First-principles data

[r2SCAN] an O vacancy near the interface of amorphous HfO2 on amorphous SiO2, 5.6 Å into the amorphous HfO2 from interface 2, total charge +1, reaction: H in the O vacancy → the vacancy + H on a nearby anion (remark: one path at one site in one model; the products have a lower arrangement; only H's modes are counted; not checked against measurements): change in forward barrier height due to zero-point energy, for hydrogen = -0.020 eV, zero-point energy contribution to the forward reaction barrier for deuterium = -0.014 eV, zero-point energy correction to the reverse barrier for hydrogen = -0.115 eV, zero-point correction to the reverse barrier with deuterium = -0.081 eV, zero-point vibrational energy (ZPVE) correction to the energy of reaction, with H = 0.095 eV, reaction ZPE change, products minus reactants, with D = 0.067 eV
[LAK on r²SCAN geometries] amorphous In-Zn mixed oxide with a molar In-to-Zn ratio of 1:3, O atom (bonded to 4 Zn; 3.78 Å from the defect) at an O vacancy with one H 4.1 Å away (charge -1; as H on metal; the missing O was bonded to 1 In and 3 Zn; the metals nearest to the vacant site are In at 1.4 Å, Zn at 1.8 Å, Zn at 2.1 Å, Zn at 2.7 Å and Zn at 3.3 Å) (remark: such values missed their lab check; a learned potential made the glass; it may ionize in a larger cell; metals trap two of the electrons, and in HSE06 such forms are almost never as stable as charge +1): ¹⁷O quadrupole coupling constant (C_Q) = 3.16 MHz
[optB88-vdW//rev-vdW-DF2] Zn(C2H5)2 on N(CH3)2-precovered Mo(110) (3.6 N(CH3)2/nm²), cell cross-section 1.12 nm^2 (remark: the same calculation in rev-vdW-DF2 missed its lab check on clean surfaces; the layer rearranges into a higher form than its reference, and a lower one may exist; an adsorbed state may be short-lived): adsorption energy, with more negative values meaning stronger binding = -0.58 eV
[r2SCAN] C1 N4 Si2 (Aea2), point defect Re_{Si}: net atomic charge of Re from Bader analysis, defect charge state +2 = 2.31 e, net atomic charge of Re from Bader analysis, defect charge state +1 = 2.13 e, net atomic charge of Re from Bader analysis, defect charge state 0 = 1.82 e, net atomic charge of Re from Bader analysis, defect charge state -2 = 1.23 e, net atomic charge of Re from Bader analysis, defect charge state -3 = 0.93 e
[RPBE ΔSCF on r²SCAN+rVV10 geometries] clean (110) surface of tantalum, surface Ta atom (bonded to H and 10 Ta, and to Si of the adsorbate; level with the adsorbate-free surface's top heavy atom) beside reacted SiH2I2 (split into SiH (on Ta), H (on Ta) and 2 × I (on Ta)), surface concentration Γ = 0.81 nm⁻² (remark: its lab check passed, but had no case like this; other products may be lower): binding energy of the Ta 4f7/2 photoemission line (zero at the Fermi level, calibrated using one measured line) = 21.77 eV, Ta 4f7/2 binding energy shift relative to the substrate peak = 0.20 eV
[HSE06 on r²SCAN geometries] amorphous In-Ga mixed oxide with a molar In-to-Ga ratio of 1:5, O atom (bonded to 1 In and 2 Ga; 3.74 Å from the defect) at interstitial H (charge +1; as a hydroxyl; nearest metals Ga at 2.4 Å, Ga at 2.6 Å, Ga at 2.9 Å, Ga at 2.9 Å and In at 3.1 Å) (remark: such values missed their lab check; a learned potential made the glass; includes a lasting rearrangement of the glass): ¹⁷O quadrupole coupling constant (C_Q) = 5.03 MHz
[r2SCAN] cubic Y2O3 (Ia-3), H_{i}–Ca_{Y} pair, charge 0, C1 symmetry, local vibrational mode: the highest of 3, mainly a stretch of O-H: harmonic frequency shift on replacing the defect's hydrogen with deuterium = -931.7 cm-1, harmonic isotopic frequency ratio ω_H/ω_D (D substituted for the H atom of the defect) = 1.373, harmonic isotopic shift on replacing ¹⁶O with ¹⁸O at a site 0.98 Å from the defect's H = -11.3 cm-1
[rev-vdW-DF2] SiH4 on Si-terminated tetragonal MoSi2(112) with 4.8 preadsorbed Cl atoms per nm², cell cross-section 1.24 nm^2 (remark: this method missed its lab check on clean surfaces): adsorption energy, with more negative values meaning stronger binding = -0.21 eV, change in adsorption energy relative to the clean surface (positive = weaker binding) = 0.01 eV
[rev-vdW-DF2] dissociative loss of Br from Al(N(CH3)2)2Br* to Al(N(CH3)2)2* + Br* on Al-terminated ZrAl3(110) of D0₂₃ type: d(Al–Br) at the transition state for the bond being cleaved = 3.00 Å, TS imaginary mode frequency with a frozen slab (absolute value) = 47 cm-1, net adsorbate charge at the transition state from Bader analysis = -1.37 e, zero-point energy contribution to the forward activation barrier = -0.03 eV
[r²SCAN+rVV10] Si27C18O45H54 model of porous organosilicate glass (SiCOH) with two methyls for every three silicon atoms, one NO molecule, most stable site in a single supercell, center 2.82 Å from the nearest unperturbed host atom, shortest guest–host distance d(N–H) = 2.67 Å, static (remark: the glass is a bond-switching model; the search can miss sites where the gas takes an electron or reacts): rigid-host harmonic ω_max of the guest = 1980 cm-1, 2nd highest harmonic normal-mode frequency of the gas species with the glass network fixed = 90 cm-1, 3rd highest harmonic frequency from the guest-only partial Hessian = 70 cm-1, harmonic vibrational frequency of the guest's 4th highest mode with the glass atoms frozen = 60 cm-1, harmonic vibrational frequency of the guest's 5th highest mode with the glass atoms frozen = 40 cm-1, harmonic vibrational frequency of the guest's 6th highest mode with the glass atoms frozen = 30 cm-1
[vdW-DF2] BCl3 adsorbate on the clean (110) surface of copper, 0.93 intact molecules per nm² (remark: the same calculation in r2SCAN+rVV10 missed its lab check): E_ad (negative values indicate attraction to the surface) = -0.19 eV
[r²SCAN+rVV10] orthorhombic Sb2Se3 (Pnma), point defect K_{i}: nearest-neighbour distance d_NN of K (neighbour: Se), charge +1 = 3.01 Å
[r²SCAN+rVV10] hydroxylated hexagonal La2O3(0001), with 10.0 OH per nm², C atom (in C4H13N2OTi; bonded to 3 H and N; one of 4 alike) of the adsorbed product of the step O-Ti(NMe2)3* + H2O → O-Ti(NMe2)2(OH)* + HNMe2 (earlier: Ti(NMe2)4 binds at O-H and loses NMe2 as HNMe2), coverage 0.83 per nm² (remark: one of several forms of this termination; the surface is metastable, as it has a lower form; the product may have lower forms): shortest C–H bond length = 1.09 Å, maximum bond distance r_max(C–H) = 1.11 Å, internuclear distance of the carbon-nitrogen bond = 1.44 Å, height relative to the topmost heavy atom of the surface before adsorption = 4.0 Å
[rev-vdW-DF2] bare rutile TiO2(110), ordered monolayer of the carboxylic acid C13H26O2 (R-COOH → RCOO* + H*, R = dodecyl, H* on a surface anion), 3.49 molecules per nm², 2 per cell (remark: this kind of calculation missed its lab check; sensitive to the slab's thickness; such tilts were far too large): average chain tilt angle with respect to the surface normal = 50 °
[LAK on r²SCAN geometries] amorphous In-Zn oxide (In:Zn = 1:2), O atom (bonded to 4 Zn; 2.85 Å from the defect) at two interstitial H from a split H2 (charge 0; as one H on metal and a hydroxyl; the metals nearest to either H are Zn at 1.6 Å, Zn at 2.4 Å, Zn at 2.4 Å, Zn at 2.5 Å and In at 2.6 Å) (remark: such values missed their lab check; a learned potential made the glass): ¹⁷O quadrupole coupling constant (C_Q) = -2.50 MHz
[HSE06 on r²SCAN+rVV10 geometries] layered hexagonal (held flat) AlN with Ca on 2.08% of the cation sites and O on 2.08% of the anion sites, stress-free, one quasi-random Al47CaN47O cell (remark: not checked against measurements): valence band top measured from that of the wurtzite phase, using anion alignment = 0.97 eV, ΔE_c relative to wurtzite (anion-aligned) = 0.31 eV
[r²SCAN ΔSCF] amorphous In-Ga-Zn-O (In:Ga:Zn = 10:1:1), In atom (with a share of the trapped electrons; neighbours O at 2.14, 2.15 and 2.26 Å; nearest metal In at 2.85 Å; 2.05 Å from the defect) at an O vacancy (charge 0; the missing O was bonded to 3 In and 1 Zn; nearest metals In at 2.1 Å, In at 2.1 Å, Zn at 2.6 Å, In at 2.9 Å and Zn at 3.7 Å) (remark: not checked against measurements; a learned potential made the glass): In 3d chemical shift in binding energy, referenced to the average of all In sites in the defect-free film = -0.01 eV
[HSE06//r²SCAN+rVV10] surface obtained from bare rutile GeO2(110) by removing 2.8 O per nm² and incorporating 2 Br for every O lost, removal of one surface atom as GeBr4(g), 1.07 nm^2 surface supercell (remark: not checked against measurements; an upper bound; sensitive to the slab's thickness): minimum removal energy over the sites sampled, any ligands coming from the surface = 0.69 eV
[rev-vdW-DF2] clean (111) surface of rhodium, band of the antisymmetric Hf-Cl stretch of Cl bonded to Hf and Rh (one mode per cell) at the reacting site after the step HfCl4 → HfCl3* + Cl*, supercell cross-section 1.0 nm² (remark: not checked against measurements; the product may have lower forms): infrared intensity I_⊥ (per cell, field perpendicular to the surface plane) = 0.5 km/mol
[HSE06 ΔSCF on r²SCAN+rVV10 geometries] am-InGaZnO4 with a surface OH concentration of 6.9 per nm², Hf atom (bonded to 4 N, and to O of the surface) of intact adsorbed Hf(NEtMe)4, surface concentration Γ = 0.43 nm⁻² (remark: not checked against measurements; one small patch, and a learned potential made the glass; the surface is metastable, as it has a lower form; at best metastable, as a reacted form is lower; less sure for a transition metal in a compound): Hf 4f7/2 XPS chemical shift vs. Hf bonded to 4 N in TEMAHf vapor = 0.11 eV
[G0W0@ωB97X-D3(BJ)//ωB97X-D3(BJ)] gaseous CrOCl2, name: dichlorooxochromium (remark: not checked against measurements): electron binding energy of occupied level 1, numbered downward from the highest with degenerate levels taken together = 11.0 eV, electron binding energy of occupied level 2, numbered downward from the highest with degenerate levels taken together = 11.6 eV, electron binding energy of occupied level 3, numbered downward from the highest with degenerate levels taken together = 11.9 eV, electron binding energy of occupied level 4, numbered downward from the highest with degenerate levels taken together = 12.5 eV, electron binding energy of occupied level 5, numbered downward from the highest with degenerate levels taken together = 12.5 eV, electron binding energy of occupied level 6, numbered downward from the highest with degenerate levels taken together = 12.6 eV
[HSE06] alpha-Al2O3, point defect Mn_{Al}, charge -1, spin 5/2, about C3 symmetry, nucleus: O with 3 Al at 1.80 to 1.92 Å and 1 Mn at 1.99 Å, 1.99 Å from the atom with the most spin, mean of 3 alike: oxygen-17 hyperfine interaction tensor eigenvalue closest to zero = -5.19 MHz, ¹⁷O HFC principal value A_ii (second largest in magnitude) = -5.42 MHz, ¹⁷O A-tensor eigenvalue of largest magnitude = -8.98 MHz, core contribution to the ¹⁷O Fermi contact term = 1.15 MHz
[HISS] S on O's site near the interface of amorphous HfO2 on monolayer MoS2, 1.4 Å into the amorphous HfO2 from interface 2, at a site bonded to 3 Hf (remark: one site in one model; shallow levels aren't counted; includes a wider rearrangement of the stack; a more oxidized form may be more stable; its depth differs with its charge): ground-state charge for an electron chemical potential at the VBM of monolayer MoS2 = 6 e, energetically most favourable defect charge with the Fermi level at the CB edge of a single MoS2 layer = 0.00 e
[r2SCAN] Ge dangling bond (backed by two Si and one Ge) with B in place of the Ge near the interface of SiO2 on relaxed Si0.5Ge0.5(001), 0.9 Å deep in Si0.5Ge0.5, measured from interface 1 (remark: one site in one model; not checked against measurements): passivation reaction energy (negative if exothermic) exchanging atoms with α-rhombohedral B and Ge (Fermi level at mid-gap of Si0.5Ge0.5) = 0.94 eV